At the r2SCAN level, LiBiTe2 in R-3m (temperature: 300, doping: 20) shows a calculated CBM − VBM energy difference with spin-orbit interaction (negative for overlap) of 0.44 eV.
According to r2SCAN, Cu$_2$ZnGeTe$_4$ in #82 has a calculated CBM − VBM energy difference with spin-orbit interaction (negative for overlap) of -0.10 eV.
According to r2SCAN's bands with HSE06's correction to the gap (with spin-orbit coupling), SnS$_2$ in #166 (temperature: 600, doping: 20) has a calculated CBM − VBM energy difference with spin-orbit interaction (negative for overlap) of 1.96 eV.
At the r2SCAN level, TiSe$_3$ in #59 (temperature: 600, doping: 21) shows a calculated CBM − VBM energy difference with spin-orbit interaction (negative for overlap) of 0.05 eV.
According to r2SCAN, CsK$_2$As in #225 (temperature: 600, doping: 21) has a calculated CBM − VBM energy difference with spin-orbit interaction (negative for overlap) of 1.58 eV.
According to r2SCAN's bands with HSE06's correction to the gap (with spin-orbit coupling), CdI2-type SnSe$_2$ has a calculated CBM − VBM energy difference with spin-orbit interaction (negative for overlap) of 1.24 eV.
At the r2SCAN's bands with HSE06's correction to the gap (with spin-orbit coupling) level, HfOS in R-3m (temperature: 300, doping: 20) shows a calculated CBM − VBM energy difference with spin-orbit interaction (negative for overlap) of 3.37 eV.
According to r2SCAN's bands with HSE06's correction to the gap (with spin-orbit coupling), Tl3VSe4 in I-43m (temperature: 600, doping: 21) has a calculated CBM − VBM energy difference with spin-orbit interaction (negative for overlap) of 2.28 eV.
According to r2SCAN, AgCdGaTe$_3$ in #8 (temperature: 300, doping: 20) has a calculated CBM − VBM energy difference with spin-orbit interaction (negative for overlap) of 0.30 eV.
According to r2SCAN, Li$_2$ThP$_2$ in #164 (temperature: 600, doping: 21) has a calculated CBM − VBM energy difference with spin-orbit interaction (negative for overlap) of 1.50 eV.
According to r2SCAN, LiBaP in #187 has a calculated CBM − VBM energy difference with spin-orbit interaction (negative for overlap) of 1.06 eV.
According to r2SCAN, ThMgH$_6$ in #166 (temperature: 600, doping: 21) has a calculated CBM − VBM energy difference with spin-orbit interaction (negative for overlap) of 3.01 eV.
At the r2SCAN's bands with HSE06's correction to the gap (with spin-orbit coupling) level, LuCuTe2 in P3m1 (temperature: 600, doping: 20) shows a calculated CBM − VBM energy difference with spin-orbit interaction (negative for overlap) of 0.98 eV.
According to r2SCAN's bands with HSE06's correction to the gap (with spin-orbit coupling), RbAuTe in Pmma (temperature: 600, doping: 20) has a calculated CBM − VBM energy difference with spin-orbit interaction (negative for overlap) of 1.39 eV.
At the r2SCAN level, marcasite-type FeSe$_2$ in #58 (temperature: 600, doping: 21) shows a calculated CBM − VBM energy difference with spin-orbit interaction (negative for overlap) of 0.77 eV.
At the r2SCAN's bands with HSE06's correction to the gap (with spin-orbit coupling) level, 1T-Sc2CCl2 in P-3m1 (temperature: 600, doping: 21) shows a calculated CBM − VBM energy difference with spin-orbit interaction (negative for overlap) of 1.62 eV.
According to r2SCAN, AlSnTe in R-3m (temperature: 600, doping: 20) has a calculated CBM − VBM energy difference with spin-orbit interaction (negative for overlap) of 0.05 eV.